First-principles data

AM05 gives fluorite-type VH2 an electronic DOS in a window of about ±0.4 eV centered on the Fermi energy of 0.507 states/eV per atom.

r2SCAN+rVV10 predicts that Pt_Co in Co1 Ge2 Ni3 Si2 [Amm2, no. 38] (1 of 4 replaced) has an electronic DOS in a window of about ±0.4 eV centered on the Fermi energy of 0.205 states/eV per atom.

HSE predicts that S5 Sc5 Se1 [P-1, no. 2] has an electronic DOS in a window of about ±0.4 eV centered on the Fermi energy of 0.303 states/eV per atom.

r²SCAN gives Ag1 Al9 Cu2 Ti3 [R3, no. 146] an electronic DOS in a window of about ±0.4 eV centered on the Fermi energy of 0.555 states/eV per atom and a mixing enthalpy with respect to P3m1 TiCuAl3 and P3m1 TiAgAl3 of 3.908 meV atom⁻¹.

BEEF-vdW predicts that a neutral Sc vacancy (8-fold site) in Sc4Rh2CuZn [R-3m] (32-atom cell) has an electronic DOS in a window of about ±0.4 eV centered on the Fermi energy of 0.706 states/eV per atom.

GGA-PBEsol gives Sc3 Te4 [Cmmm, no. 65] an electronic DOS in a window of about ±0.4 eV centered on the Fermi energy of 0.383 states/eV per atom.

r2SCAN+SOC gives neutral V_N (next to 6 Nb) in N4 Nb3 Zr1 [P-6m2, no. 187] (32-atom simulation cell) an electronic DOS in a window of about ±0.4 eV centered on the Fermi energy of 0.357 states/eV per atom.

HSEsol+SOC gives O_S in 1T-TaS2 [P-3m1, no. 164] (dopant: O, 25%) an electronic DOS in a window of about ±0.4 eV centered on the Fermi energy of 0.472 states/eV per atom.